formula & case & method & remark & log10(net TOF / s⁻¹) at 150 °C, without competing reactions & log10(net TOF / s⁻¹) at 250 °C, without competing reactions & log10(net TOF / s⁻¹) at 350 °C, without competing reactions \\
\hline
non-crystalline HfO$_2$ with 6.7 surface OH groups per square nanometer & reaction O-H* + GaMe3 → O-GaMe2* + CH4 (GaMe3 = trimethylgallium) at a full inhibitor layer of butanethiol (bound by BuSH + OH* → C4H9S* + H2O; 3.3 per nm²), 10 Pa gas pressure, 1.19 nm² cell & transition-state theory on HSE06-D3(BJ)//r2SCAN+rVV10 & not checked against measurements; one patch of a glass that a learned potential made; with estimated vibrations & -4.8 & -4.4 & -4.1 \\